Within BEEF-vdW, Hf2TaNb3N6 in P3m1 is found to have an electronic density of states near the Fermi level (within about 0.4 eV) of 0.273 states/eV per atom.

Within r2SCAN+D3(BJ), Sc2ZrS in C2/m is found to have an electronic density of states near the Fermi level (within about 0.4 eV) of 0.917 states/eV per atom.

B incorporated on the Zn sublattice in MgZnRhO4 in Imma (1 in 4) was studied in GGA-PBEsol, where its electronic density of states near the Fermi level (within about 0.4 eV) equals 0.517 states/eV per atom, its spin polarization near EF equals -12.60 %, its M_tot per cell equals 1.443 Bohr magnetons and its maximum site-projected spin moment equals 0.267 Bohr magnetons.

Within optB88-vdW, Ni3Sn in P6_3/mmc is found to have an electronic density of states near the Fermi level (within about 0.4 eV) of 0.916 states/eV per atom.

Within r²SCAN, Mn4PdPtNi6 in C2/m is found to have an electronic density of states near the Fermi level (within about 0.4 eV) of 0.683 states/eV per atom, a spin polarization near EF of -20.57 %, a maximum site-projected spin moment of 3.782 Bohr magnetons and a formation energy referenced to the Cmmm phases of Mn2PtNi3 and Mn2PdNi3 of -2.364 meV per atom.

A neutral As-on-Rh antisite in LaRhNiSnAs in P4/nmm (30-atom cell) was studied in HSE, where its electronic density of states near the Fermi level (within about 0.4 eV) equals 0.372 states/eV per atom.

As substituting for Ti (site 2 of 2) in D024 TiPd3 in P63/mmc (25% As) was studied in HSE, where its electronic density of states near the Fermi level (within about 0.4 eV) equals 0.342 states/eV per atom.

Be2Ru in P6_3/mmc was studied in HSE, where its electronic density of states near the Fermi level (within about 0.4 eV) equals 0.462 states/eV per atom.

Within r²SCAN, neutral O in an interstitial position in IrCo3Si2 in Pmc2_1 (24-atom cell) is found to have an electronic density of states near the Fermi level (within about 0.4 eV) of 0.564 states/eV per atom, a spin polarization near EF of -27.90 %, a M_tot per cell of 10.36 Bohr magnetons and a maximum site-projected spin moment of 1.378 Bohr magnetons.

A neutral Zr vacancy (site 2 of 2) in HfZr4C5 in C2/m (30-atom cell) was studied in GGA-PBEsol, where its electronic density of states near the Fermi level (within about 0.4 eV) equals 0.330 states/eV per atom.

Sc4IrNiCu2 in R-3m was studied in HSE12s, where its electronic density of states near the Fermi level (within about 0.4 eV) equals 0.539 states/eV per atom.

Within GGA-PBEsol, Sr2Mg2Zn3CuSi4 in Cm is found to have an electronic density of states near the Fermi level (within about 0.4 eV) of 0.281 states/eV per atom and a formation energy referenced to the P-3m1 phases of SrMgZn2Si2 and SrMgCu2Si2 of -0.006 meV per atom.

Within HSE, a neutral Pt vacancy (site 2 of 5) in WRhPt14 in P4/mmm (32-atom cell) is found to have an electronic density of states near the Fermi level (within about 0.4 eV) of 0.903 states/eV per atom.

Within HSE, Cd incorporated on the Cu sublattice (site 1 of 3) in Ag5Cu3 in P4mm (1 in 12) is found to have an electronic density of states near the Fermi level (within about 0.4 eV) of 0.244 states/eV per atom.

Within r²SCAN, Sc4Ni5Zn in P4/mmm is found to have an electronic density of states near the Fermi level (within about 0.4 eV) of 0.611 states/eV per atom.

RhNiAl2 in P4/mmm was studied in r2SCAN+rVV10, where its electronic density of states near the Fermi level (within about 0.4 eV) equals 0.473 states/eV per atom.

Within EV93, a neutral Ag vacancy in SrAgIn2 in Cmcm (32-atom cell) is found to have an electronic density of states near the Fermi level (within about 0.4 eV) of 0.423 states/eV per atom.

Within HSE, CrPd3 in Fmmm is found to have an electronic density of states near the Fermi level (within about 0.4 eV) of 0.626 states/eV per atom, a spin polarization near EF of -12.61 % and a maximum site-projected spin moment of 3.685 Bohr magnetons.

Within AM05, Nb substituting for Ti in NiAs-type TiSe in P63/mmc (1 in 18) is found to have an electronic density of states near the Fermi level (within about 0.4 eV) of 0.699 states/eV per atom.

Within HSE, Ag3Cd in Pm-3m is found to have an electronic density of states near the Fermi level (within about 0.4 eV) of 0.188 states/eV per atom.

Within HSE, ordered Nb2W2.5Mo0.5 in P4/mmm is found to have an electronic density of states near the Fermi level (within about 0.4 eV) of 0.481 states/eV per atom.

A neutral Al-on-Ru antisite (next to 6 Al and 3 U) in URuAl in P-62m (27-atom cell) was studied in DFT-LDA, where its electronic density of states near the Fermi level (within about 0.4 eV) equals 1.866 states/eV per atom, its spin polarization near EF equals 41.59 %, its M_tot per cell equals 13.55 Bohr magnetons and its maximum site-projected spin moment equals 1.456 Bohr magnetons.

Within TM, Cu substituting for Au in BaAu2Sn in P63/mmc (25% Cu) is found to have an electronic density of states near the Fermi level (within about 0.4 eV) of 0.448 states/eV per atom.

Ga incorporated on the Si sublattice (next to 3 Mo and 3 Ti) in Ti5MoC4Si2 in P3m1 (1 in 8) was studied in r2SCAN+SOC, where its electronic density of states near the Fermi level (within about 0.4 eV) equals 0.302 states/eV per atom.